Simulation summary

Q: What does r²SCAN+rVV10 shifted to the HSE06 gap give for F7RhTl3 [P1]?
A: The refractive index at 589 nm at 27° to the c axis is 1.34, the refractive index at 589 nm for light polarized at 39° to b is 1.75 and the n(589 nm) at 20° from the a axis is 1.87.

Task: estimate the r2SCAN result for Al5BaMg7 [Imm2].
Answer: atomic volume 21.9 A^3/atom

Task: estimate the r2SCAN result for MnNi2S4 [Imma].
Answer: local magnetic moment on Mn 3.27 μ_B

Task: estimate the r2SCAN result for Ag3La2Sn4Zn [P-4m2].
Answer: mean Bader effective charge Q_B of La 1.54 e, mean Bader effective charge Q_B of Ag -0.60 e, mean Bader effective charge Q_B of Zn -0.02 e and mean Bader effective charge Q_B of Sn -0.32 e

Q: What does HSE06 give for CsPbSbBr6 [P312]?
A: The theoretical smallest valence-to-conduction band separation at the same k-point is 3.51 eV, the theoretical SOC-corrected band gap is 3.15 eV and the theoretical minimum vertical band gap in the presence of SOC is 3.17 eV.

Q: What does r2SCAN give for Cu2GaS4Sb [Pmn21]?
A: The number of 3d electrons per copper atom in filled states is 9.7, the occupied Cu 3d band center relative to the valence band maximum is -1.85 eV, the number of 4s electrons per gallium atom in filled states is 1.0, the occupied Ga 4s band center relative to the valence band maximum is -8.75 eV, the number of 4p electrons per gallium atom in filled states is 1.7 and the number of 5s electrons per antimony atom in filled states is 1.9.

Q: What does r²SCAN+rVV10 give for Hg2PbRb2Se4 [C2/m]?
A: The V_zz(Rb) is -0.69 ×10²¹ V/m², the Rb quadrupolar asymmetry parameter η_Q is 0.53, the magnitude of C_Q(Rb) is 2.23 MHz, the highest nuclear quadrupole resonance frequency of rubidium is 1.17 MHz, the V_zz(Pb) is 28.0 ×10²¹ V/m² and the Pb quadrupolar asymmetry parameter η_Q is 0.04.

Task: estimate the r2SCAN result for C2Cr3 [Cmcm].
Answer: mean Bader effective charge Q_B of Cr 1.04 e and mean Bader effective charge Q_B of C -1.56 e